{"formula": "Mo", "sg": "Im-3m, cubic", "case": "solute Al on the (110) surface, stepped (5 4 -1) surface without reconstruction, 11.5 Å terraces, steps parallel to [1-11], one step-edge Mo replaced by Al every 8.1 Å along the step", "xc": "DFT (PBEsol)", "height relative to the unrelaxed step edge [Å]": -0.06, "lateral distance from the unrelaxed step edge (positive towards the lower terrace) [Å]": -0.05, "minimum Al-Mo distance [Å]": 2.68}
{"formula": "Mo(NH)(PF3)2 adsorbed on Mo/N-terminated β-Mo2N(001)", "xc": "rev-vdW-DF2", "length of the longest F-P bond within the adsorbed species [Å]": 1.77, "Mo-N bond length of the adsorbed species [Å]": 2.08}
{"formula": "C out-diffusion at the Al/Co-terminated CoAl(110) surface", "case": "1.5 C nm⁻², initial state: lowest-energy site 2.15–4.3 Å deep, final state: lowest-energy site ≤ 2.15 Å deep", "xc": "r2SCAN+rVV10 + harmonic transition-state theory on rescaled rev-vdW-DF2 geometries and vibrations", "remark": "not checked against measurements; the slab may have a lower magnetic state; a whole plane shifted sideways, so it may depend on the slab's size", "decimal logarithm of the rate constant k in reciprocal seconds at 200 °C": 5.2, "decimal logarithm of the rate constant k in reciprocal seconds at 300 °C": 6.6, "decimal logarithm of the rate constant k in reciprocal seconds at 400 °C": 7.6}
{"formula": "L10 AgSbTe2", "case": "structure optimized with r2SCAN", "xc": "HSE06 + Boltzmann transport with a constant mean free path", "remark": "not checked against measurements; without dispersion, so weakly bound layers or chains may lie too far apart; the lattice has imaginary phonons at 295 K in one or more functionals", "transverse orbital magnetoresistance ratio averaged over three axes for field times mean free path of 100 T nm [%]": 7.7, "transverse orbital magnetoresistance ratio averaged over three axes for field times mean free path of 1000 T nm [%]": 240, "three-axis-averaged longitudinal orbital magnetoresistance at Bλ = 100 T·nm [%]": 3.0, "three-axis-averaged longitudinal orbital magnetoresistance at Bλ = 1000 T·nm [%]": 52}
{"formula": "a free-standing (110) film of 4 cation layers cut from tetragonal (P42/nmc) HfO2", "case": "indexed on a 3.6 × 3.6 × 5.2 Å cell, with 2 × (O replaced by 2 F) on each face per 26 Å² cell", "xc": "r2SCAN+rVV10", "remark": "not checked against measurements; the film left that phase as it relaxed, and what it became depends on the search", "CN_eff (cation layer 1 from the surface, two-face average)": 6.9, "CN_eff (cation layer 2 from the surface, two-face average)": 6.8}
{"formula": "4-layer WSe2 slab with the stacking sequence AbA BcB AbA BcB", "case": "atomic planes listed from the bottom, A/B/C for anions and a/b/c for cations", "xc": "optB86b-vdW", "remark": "not checked against measurements", "⟨φ⟩_2 − ⟨φ⟩_1 (layer averages of the electrostatic potential at the atoms, numbered from the lowest layer) [mV]": -39.1, "⟨φ⟩_3 − ⟨φ⟩_2 (layer averages of the electrostatic potential at the atoms, numbered from the lowest layer) [mV]": 47.4, "⟨φ⟩_4 − ⟨φ⟩_3 (layer averages of the electrostatic potential at the atoms, numbered from the lowest layer) [mV]": -57.1}
{"formula": "alpha-quartz SiO2", "sg": "P3221, trigonal", "case": "Ir substitutional on Si (Ir_Si), charge -3, spin 1, about C1 symmetry, nucleus: O with 1 Si at 1.56 Å and 1 Ir at 2.00 Å, 2.0 Å from the atom with the most spin", "xc": "r2SCAN on HSE06 geometries", "remark": "the ground state is unsure; in a test radical the isotropic part was over 25% off the all-electron value", "isotropic hyperfine parameter a for ¹⁷O [MHz]": -2.83, "¹⁷O anisotropic hfi parameter (A∥ − a)/2 [MHz]": -5.04}
{"formula": "AlCl3 on the pristine bixbyite In2O3 (111) surface", "case": "associative (non-dissociative) adsorption at 0.56 nm⁻²", "xc": "r2SCAN+rVV10 in VASP", "remark": "not checked against measurements", "adsorption energy referenced to half a gas-phase Al2Cl6 molecule [eV]": -2.64}
{"formula": "m-ZrO2", "case": "Cr substitutional on Zr (Cr_Zr), net magnetization 2 μB (q = 0), 3 μB (q = -1)", "xc": "hybrid DFT (HSE06)", "remark": "such barriers missed their lab check, and real ones can be far lower", "classical electron-capture energy barrier from the crossing of the configuration-coordinate curves, initial charge 0 [eV]": 1.10, "Marcus activation energy for electron capture by the defect in charge state 0 [eV]": 1.33}
{"formula": "gas-phase dissociative electron attachment e⁻ + SnHEt3 → SnEt3 + H⁻", "xc": "r2SCAN-D4//ωB97X-D3(BJ)", "remark": "not checked against measurements", "thermodynamic threshold (T = 0 K) [eV]": 2.39}
{"formula": "IrCl(CO)3/SiH2Cl2 thermal ALD process for IrSi on Si-terminated IrSi(011) (b < a < c)", "case": "doses: 10 Pa for 2 s then 100 Pa for 10 s, with 5 s purges", "xc": "a mean-field microkinetic model on optB88-vdW//rev-vdW-DF2 (worse than guessing on published processes)", "remark": "this model missed its lab check; growth from the precursor alone may be false; the model has no sink for the precursor's carbon, so any that stays limits growth; some by-products' volatility is assumed; saturation is unsure, as dense layers rebuild the surface; self-limited growth, off the film's composition", "net Ir deposition per ALD cycle at 200 °C [atoms/nm²]": 0.37, "net Si deposition per ALD cycle at 200 °C [atoms/nm²]": 0.00}
{"formula": "a-InGaZnO4 at a low density of 5.53 g/cm³", "case": "Zn atom (bonded to 4 O at 1.86 to 2.23 Å), sample 5, generated by quenching, no defect introduced", "xc": "r2SCAN with semicore states", "remark": "such values missed their lab check; a learned potential made the glass", "zinc-67 quadrupolar coupling C_Q [MHz]": 31.1}